Computed values

crystal; space group; system; method; remark; result; experimental value
alpha-rhodium(III) oxide (0001) surface; -; 7.0-Å-thick slab; WC; doubtful: it includes the strain energy of another functional's geometry; surface energy 1.42 J/m²; -
WC-type niobium nitride (11-20) surface; -; 8.9-Å-thick slab; DFT (PBEsol); -; work function 4.13 eV; NbN (phase not stated): work function 3.92 eV
CoNiSi2 (001) surface; P21; 8.8-Å-thick slab; DFT (PBEsol); -; surface energy 1.52 J/m²; -
CuO; P42/mmc; (101) surface, 10.1 Å film; DFT (PBEsol); -; "mean distance to the nearest neighbour 1.874 Å; distance between the film's outermost nuclei 8.584 Å; shortest distance between two atoms 1.821 Å"; -